DFT results

* interstitial carbon in the asymmetric Σ75 52.2° grain boundary (3 -4 0)/(2 -11 10) of body-centred cubic molybdenum, 140 sites prescreened with a machine-learned potential, this one at rank 26 from the most stable, 0.67 solute atoms per square nanometre: PBEsol (remark: not checked against measurements) solute segregation energy with respect to the most stable solute site in bulk Mo (negative for attraction) -1.53 eV